Calculated properties

When the 119Sn Mössbauer parameters of Co5Ga3Sn2 (Cmcm, No. 63) is calculated with r2SCAN, the mean isomer shift against CaSnO3 or SnO2 is 1.55 mm/s.